Computed values

crystal & space group & case & method & remark & result \\
\hline
tetragonal TaPd & #129 & - & DFT-HSE06 & - & density of states within about 0.4 eV of the Fermi level 0.388 states/eV per atom \\
θ-manganese mononitride & - & Cr incorporated on the Mn sublattice, 1 in 16 & DFT-PBEsol & - & density of states within about 0.4 eV of the Fermi level 0.526 states/eV per atom; spin polarisation near the Fermi level -2.55 %; net spin moment of the cell 0.608 μB; largest spin moment on one atom 2.758 μB \\
Ca2Au4Zn3Sn & P-4m2 & neutral Zn vacancy (8-fold site), 30-atom cell & DFT-r2SCAN & - & density of states within about 0.4 eV of the Fermi level 0.389 states/eV per atom \\
orthorhombic PtNi$_2$Cu$_5$ & #55 & Co incorporated on the Ni sublattice, 1 in 8 & DFT-r2SCAN & - & density of states within about 0.4 eV of the Fermi level 0.692 states/eV per atom; spin polarisation near the Fermi level -20.24 %; net spin moment of the cell 3.632 μB; largest spin moment on one atom 1.993 μB \\
orthorhombic Ba$_5$Au$_2$Ga & #69 & Ag incorporated on the Au sublattice, 1 in 8 & AM05 & - & density of states within about 0.4 eV of the Fermi level 1.038 states/eV per atom \\
cubic Ba$_2$FeWO$_6$ & #225 & Cu incorporated on the Fe sublattice, 1 in 4 & r²SCAN+rVV10 & doubtful: the run may have ended in a false, metastable or unconverged electronic or spin state & density of states within about 0.4 eV of the Fermi level 0.226 states/eV per atom; spin polarisation near the Fermi level -92.55 % \\
tetragonal La$_2$Pd$_3$RuGe$_4$ & #115 & - & DFT (LDA) & - & density of states within about 0.4 eV of the Fermi level 0.524 states/eV per atom \\
triclinic Co$_2$NiCu$_3$Al$_6$ & #1 & - & DFT-r2SCAN & - & density of states within about 0.4 eV of the Fermi level 0.301 states/eV per atom; spin polarisation near the Fermi level -11.95 %; largest spin moment on one atom 0.764 μB \\
orthorhombic Co$_4$Al$_{13}$ & #58 & Hg incorporated on the Al sublattice (site 8 of 15), 1 in 78 & DFT-PBEsol & - & density of states within about 0.4 eV of the Fermi level 0.314 states/eV per atom \\
monoclinic MoAl$_5$ & #15 & Re incorporated on the Mo sublattice, 1 in 6 & DFT-HSE06 & - & density of states within about 0.4 eV of the Fermi level 0.242 states/eV per atom \\
monoclinic CaPd$_6$Sn$_6$ & #12 & - & DFT-r2SCAN & - & density of states within about 0.4 eV of the Fermi level 0.398 states/eV per atom \\
triclinic Ti$_2$Nb$_8$Ge$_3$Si$_3$ & #1 & neutral interstitial H atom, 32-atom cell & DFT-r2SCAN & - & density of states within about 0.4 eV of the Fermi level 0.585 states/eV per atom \\
Ca4Pd2Au & R-3m & neutral Pd vacancy, 28-atom cell & OFR2 & - & density of states within about 0.4 eV of the Fermi level 0.546 states/eV per atom \\
YTiIr2Al & I-4m2 & - & HISS & - & density of states within about 0.4 eV of the Fermi level 0.489 states/eV per atom \\
Hf5Si3 & P63/mcm & Ti substituting for Si, 1 in 12 & DFT-PBEsol & - & density of states within about 0.4 eV of the Fermi level 0.597 states/eV per atom \\
hexagonal SrHg$_3$ & #194 & Ba incorporated on the Sr sublattice, 25% Ba & DFT-PBEsol & - & density of states within about 0.4 eV of the Fermi level 0.509 states/eV per atom \\
tetragonal Mg$_3$Sc$_4$Cu & #123 & Li incorporated on the Mg sublattice (13-fold site), 1 in 12 & HSE12 & - & density of states within about 0.4 eV of the Fermi level 0.535 states/eV per atom \\
La10In3Sb3 & P-62m & neutral In interstitial, 32-atom cell & DFT (LDA) & - & density of states within about 0.4 eV of the Fermi level 1.017 states/eV per atom \\
rhombohedral Ga$_5$N$_4$P & #160 & neutral Ga-site vacancy (site 2 of 5), 30-atom cell & DFT-HSE06 & - & density of states within about 0.4 eV of the Fermi level 0.239 states/eV per atom \\
Sc2Pd5Au5 & C2/m & Zn substituting for Au (next to 4 Au, 6 Pd and 2 Sc), 1 in 15 & rev-vdW-DF2 & - & density of states within about 0.4 eV of the Fermi level 0.330 states/eV per atom \\
hexagonal W$_3$Cr$_2$N$_5$ & #187 & neutral Cr-site vacancy, 40-atom cell & DFT-PBEsol & - & density of states within about 0.4 eV of the Fermi level 0.574 states/eV per atom; net spin moment of the cell 0.069 μB; largest spin moment on one atom 0.512 μB \\
Mo2C & P-31m & B substituting for C (site 1 of 2), 1 in 9 & DFT-HSE06 & - & density of states within about 0.4 eV of the Fermi level 0.477 states/eV per atom \\
tetragonal La$_2$YPt$_2$ & #127 & - & v2-sregTM & - & density of states within about 0.4 eV of the Fermi level 0.977 states/eV per atom \\
tetragonal Ba$_2$Au$_4$AgGa$_3$ & #115 & Al incorporated on the Ga sublattice (4-fold site), 1 in 12 & DFT-r2SCAN & - & density of states within about 0.4 eV of the Fermi level 0.477 states/eV per atom \\
hexagonal V$_7$PbAl$_4$C$_4$ & #187 & middle pair & OFR2 & - & density of states within about 0.4 eV of the Fermi level 0.619 states/eV per atom \\
trigonal Fe$_5$Rh & #164 & neutral Fe-site vacancy (site 3 of 3), 36-atom cell & DFT-PBEsol & - & density of states within about 0.4 eV of the Fermi level 0.920 states/eV per atom; spin polarisation near the Fermi level 1.09 %; net spin moment of the cell 79 μB; largest spin moment on one atom 2.640 μB \\
L12 Fe$_3$Ga & - & Cd incorporated on the Ga sublattice, 1 in 8 & DFT-r2SCAN & - & density of states within about 0.4 eV of the Fermi level 0.510 states/eV per atom; spin polarisation near the Fermi level -49.48 %; net spin moment of the cell 58.84 μB; largest spin moment on one atom 2.650 μB \\
tetragonal ScRh$_2$NiB & #123 & Mn incorporated on the Rh sublattice, 1 in 12 & DFT-PBEsol & - & density of states within about 0.4 eV of the Fermi level 0.267 states/eV per atom; spin polarisation near the Fermi level -37.57 %; net spin moment of the cell 1.964 μB; largest spin moment on one atom 1.880 μB \\
cubic Mo$_4$GaSe$_8$ & #216 & - & r²SCAN+rVV10 & - & density of states within about 0.4 eV of the Fermi level 0.464 states/eV per atom; spin polarisation near the Fermi level -28.52 %; largest spin moment on one atom 0.206 μB \\
monoclinic LaAu$_7$Zn$_5$ & #5 & neutral Au-site vacancy (next to 9 Au, 1 La and 4 Zn), 26-atom cell & DFT-PBEsol & - & density of states within about 0.4 eV of the Fermi level 0.383 states/eV per atom \\
NbSi & P213 & - & DFT-HSE06 & - & density of states within about 0.4 eV of the Fermi level 0.327 states/eV per atom \\
tetragonal CaNi$_4$Sb$_2$ & #140 & - & DFT-PBEsol & - & density of states within about 0.4 eV of the Fermi level 0.609 states/eV per atom; shear modulus (Hill average) 34.89 GPa; Young's modulus (Hill average) 95.95 GPa; elastic constant C11 172.6 GPa; elastic constant C12 89.35 GPa; elastic constant C13 100.4 GPa \\